Computed values

1. TiPt5 (space group Cmmm): PBEsol+SOC near-Fermi-level density of states (DOS, window half-width ≈ 0.2 eV) 0.790 states/eV per atom
2. defect chalcopyrite CdGa2S4 (space group I-4): HISS calculated minimum direct band gap 3.882 eV; vs expt.: smallest direct gap = 3.44 eV (optical absorption)
3. SrZnAsI (space group R-3m): PET-OMat-S+D3(BJ) (machine-learned potential) G_Hill 15.26 GPa, VRH Young's modulus 38.64 GPa, stiffness matrix element C11 62.43 GPa, stiffness matrix element C12 18.82 GPa, stiffness matrix element C13 12.01 GPa, stiffness matrix element C33 43.10 GPa
4. TiMoS3Se (space group P3m1): vdW-DF-cx near-Fermi-level density of states (DOS, window half-width ≈ 0.2 eV) 0.352 states/eV per atom
5. Na2AuH5 (space group I4mm): HSE06 hybrid DFT calculated minimum direct band gap 2.751 eV
6. Be2ZnSSe2 (space group Cmc2_1): r2SCAN meta-GGA CBM effective mass 0.44 mₑ
7. Ta4Co3 (space group P6/mmm): HSE06 hybrid DFT (remark: doubtful: it includes the strain energy of another functional's geometry) E_f 0.1 eV per atom
8. InAlPAs (space group P3m1), -3% strain applied along the [1-100] axis: PBEsol on HSE06 bands + SOC μn (directional avg., T = 300 K) 257.6 cm²/(V s), average μe perpendicular to the stress direction at T = 300 K 328.3 cm²/(V s), hole mobility at 300 K averaged over x, y and z 280.1 cm²/(V s), μh along the stress axis at 300 K 568.5 cm²/(V s), average hole mobility perpendicular to the stress at 300 K 136.0 cm²/(V s)
9. IrCo7 (space group Fm-3m): PET-OMat-S (machine-learned potential) speed of sound (longitudinal, polycrystalline) 5.207 km s⁻¹, aggregate shear-wave velocity VS 2.957 km s⁻¹, ΘD (elastic) 434.0 K
10. Sc2Se3 (space group C2/m): MACE-MPA-0+D3(BJ) (machine-learned potential) G_Hill 28.70 GPa, VRH Young's modulus 73.06 GPa, ν (Hill average) 0.273, speed of sound (longitudinal, polycrystalline) 4.447 km s⁻¹, aggregate shear-wave velocity VS 2.485 km s⁻¹, ΘD (elastic) 288.1 K
11. Cu3PSe4 (space group P-43m): DFT (PBEsol) ν (Hill average) 0.351, speed of sound (longitudinal, polycrystalline) 4.405 km s⁻¹, aggregate shear-wave velocity VS 2.108 km s⁻¹, ΘD (elastic) 259.5 K
12. BaCuSn3 (space group I4mm), -0.5% biaxial strain in the (100) plane: DFT (PBEsol) average volume per atom 26 Å³/atom
13. Zn2SnSiAs4 (space group I-42m), at 1 gigapascals: r2SCAN+SOC average volume per atom 23 Å³/atom
14. CaRhF6 (space group R-3): N12 net spin moment 0.1 Bohr magnetons per atom
15. NbMoAs2 (space group P3m1): HSE06 hybrid DFT calculated electronic band gap 0.0 eV
16. thortveitite (Sc2Si2O7) (space group C2/m), at 12 GPa: r2SCAN meta-GGA longest Sc–X distance (X = first-shell neighbor) 2.135 Å, volume strain εV -6.280 %
17. In3NbO4 (space group Imm2): HSE06 hybrid DFT calculated electronic band gap 1.8 eV
18. LuOH (space group R-3m): HSE06 hybrid DFT ΘD (elastic) 387.9 K
19. stannite-type Ag2ZnSnS4, ε_biax = +0.5% in the (001) plane: PET-OMAD-S (machine-learned potential) lowest zone-centre optic mode frequency (negative when imaginary) 51.49 cm⁻¹
20. Ra2Zn4AsP3 (space group Amm2): r2SCAN meta-GGA E_f -0.8 eV per atom
21. CaNi2Ga (space group P6_3/mmc): DFT (PBEsol) stiffness matrix element C33 92.60 GPa, stiffness matrix element C44 17.70 GPa, ν (Hill average) 0.299, speed of sound (longitudinal, polycrystalline) 4.620 km s⁻¹, aggregate shear-wave velocity VS 2.473 km s⁻¹, ΘD (elastic) 317.3 K
22. HP1-SiS2 (space group P21/c), at 2 GPa: r2SCAN50 calculated minimum direct band gap 6.575 eV
23. Rh5Pb (space group P2/m): WC near-Fermi-level density of states (DOS, window half-width ≈ 0.4 eV) 1.313 states/eV per atom
24. Ti4ZnAlN2 (space group P-6m2): r2SCAN meta-GGA E_f -1.2 eV per atom